Calculated properties

formula & system & theory & remark & result \\
\hline
amorphous In-Ga-Zn-O (In:Ga:Zn = 1:4:1) & O atom (neighbours Ga at 1.85 Å (which has 4 O), Zn at 2.01 Å (4 O), In at 2.13 Å (6 O), Zn at 2.28 Å (4 O)), sample 1, generated by quenching, no defect introduced, smeared by 1 eV, energy axis anchored to the peak position measured for ZnO & r²SCAN with half a core hole & such values missed their lab check; a learned potential made the glass & leading-edge position of the O K-edge XAS at σ_abs = 0.25 Mb 532.20 eV; centroid energy of the O K-edge absorption spectrum between 528 and 548 eV 538.95 eV; O K-edge XAS peak position (1st of 4 peaks) 534.6 eV; hν at the 2nd of 4 O K-edge absorption maxima 536.1 eV; O K-edge XANES peak position (peak 3 of 4) 540.0 eV; O K-edge XAS peak position (4th of 4 peaks) 543.7 eV \\
amorphous InGaZnO4 (cooled at 3 K/ps) & O atom (neighbours Zn at 1.96 Å (which has 4 O), Zn at 2.02 Å (4 O), Zn at 2.09 Å (4 O), In at 2.20 Å (6 O)), defect-free, quenched sample 7, 1 eV broadening, energy scale calibrated to ZnO's measured peak & r²SCAN with half a core hole & such values missed their lab check; a learned potential made the glass & leading-edge position of the O K-edge XAS at σ_abs = 0.25 Mb 531.96 eV; centroid energy of the O K-edge absorption spectrum between 528 and 548 eV 538.43 eV; O K-edge XAS peak position (1st of 4 peaks) 534.3 eV; hν at the 2nd of 4 O K-edge absorption maxima 536.4 eV; O K-edge XANES peak position (peak 3 of 4) 538.5 eV; O K-edge XAS peak position (4th of 4 peaks) 542.4 eV \\
amorphous ternary oxide containing gallium and zinc in a mole ratio of 2 to 1 & O atom (neighbours Ga at 1.83 Å (which has 4 O), Ga at 1.85 Å (4 O), Zn at 1.96 Å (4 O)), sample 8, generated by quenching, no defect introduced, smeared by 1 eV, energy axis anchored to the peak position measured for ZnO & r²SCAN with a full core hole & such values missed their lab check; a learned potential made the glass & leading-edge position of the O K-edge XAS at σ_abs = 0.25 Mb 532.50 eV; centroid energy of the O K-edge absorption spectrum between 528 and 548 eV 538.82 eV; O K-edge XAS peak position (only peak) 535.1 eV \\
amorphous In-Ga-Zn oxide (In:Ga:Zn = 5:1:6) & O atom (neighbours Ga at 1.85 Å (which has 4 O), Zn at 1.94 Å (4 O), In at 2.14 Å (6 O)), defect-free, quenched sample 7, 1 eV broadening, energy scale calibrated to ZnO's measured peak & r²SCAN with half a core hole & such values missed their lab check; a learned potential made the glass & leading-edge position of the O K-edge XAS at σ_abs = 0.25 Mb 532.13 eV; centroid energy of the O K-edge absorption spectrum between 528 and 548 eV 538.80 eV; O K-edge XAS peak position (1st of 2 peaks) 534.3 eV; hν at the 2nd of 2 O K-edge absorption maxima 537.8 eV \\
amorphous In-Zn oxide (In:Zn = 2:1) & O atom (of a hydroxyl; neighbours Zn at 1.99 Å (which has 4 O), In at 2.30 Å (6 O), In at 2.46 Å (6 O); H at 0.983 Å; 0.98 Å from the defect) at interstitial H (charge +1; as a hydroxyl; nearest metals Zn at 2.4 Å, Zn at 2.6 Å, In at 2.7 Å, In at 2.9 Å and In at 2.9 Å), 1 eV broadening, energy scale calibrated to ZnO's measured peak & r²SCAN with a full core hole & such values missed their lab check; a learned potential made the glass & leading-edge position of the O K-edge XAS at σ_abs = 0.25 Mb 533.21 eV; centroid energy of the O K-edge absorption spectrum between 528 and 548 eV 539.28 eV; O K-edge XAS peak position (1st of 3 peaks) 534.9 eV; hν at the 2nd of 3 O K-edge absorption maxima 536.8 eV; O K-edge XANES peak position (peak 3 of 3) 538.9 eV \\
amorphous In-Ga-Zn-O (In:Ga:Zn = 2:3:1) & O atom (of a hydroxyl; neighbours Ga at 1.88 Å (which has 4 O), In at 2.15 Å (6 O); H at 0.988 Å; 0.99 Å from the defect) at interstitial H (charge +1; as a hydroxyl; nearest metals Ga at 2.4 Å, In at 2.5 Å, Ga at 2.5 Å, Ga at 2.8 Å and Ga at 3.0 Å), broadening = 1 eV, energy calibrated to expt. ZnO peak & LAK with a full core hole on r²SCAN geometries & such values missed their lab check; a learned potential made the glass; includes a lasting rearrangement of the glass & leading-edge position of the O K-edge XAS at σ_abs = 0.25 Mb 533.87 eV; centroid energy of the O K-edge absorption spectrum between 528 and 548 eV 539.49 eV; O K-edge XAS peak position (only peak) 538.2 eV \\
amorphous ternary oxide containing gallium and zinc in a mole ratio of 1 to 2 & O atom (neighbours Ga at 1.93 Å (which has 4 O), Ga at 1.97 Å (4 O), Zn at 2.05 Å (4 O), Ga at 2.08 Å (4 O); 2.69 Å from the defect) at an O vacancy (charge +2; the missing O was bonded to 2 Ga and 2 Zn; nearest metals Ga at 2.1 Å, Zn at 2.4 Å, Zn at 2.8 Å, Ga at 3.0 Å and Zn at 3.4 Å), broadening = 1 eV, energy calibrated to expt. ZnO peak & r²SCAN with half a core hole & such values missed their lab check; a learned potential made the glass; includes a lasting rearrangement of the glass & leading-edge position of the O K-edge XAS at σ_abs = 0.25 Mb 533.07 eV; centroid energy of the O K-edge absorption spectrum between 528 and 548 eV 538.91 eV; O K-edge XAS peak position (1st of 3 peaks) 535.0 eV; hν at the 2nd of 3 O K-edge absorption maxima 537.4 eV; O K-edge XANES peak position (peak 3 of 3) 545.5 eV \\
amorphous In-Zn oxide (In:Zn = 1:2) & O atom (neighbours Zn at 2.04 Å (which has 4 O), In at 2.11 Å (5 O), In at 2.19 Å (5 O), In at 2.33 Å (6 O)), defect-free, quenched sample 2, 1 eV broadening, energy scale calibrated to ZnO's measured peak & r²SCAN with a full core hole & such values missed their lab check; a learned potential made the glass & leading-edge position of the O K-edge XAS at σ_abs = 0.25 Mb 531.60 eV; centroid energy of the O K-edge absorption spectrum between 528 and 548 eV 538.15 eV; O K-edge XAS peak position (1st of 2 peaks) 533.3 eV; hν at the 2nd of 2 O K-edge absorption maxima 537.6 eV \\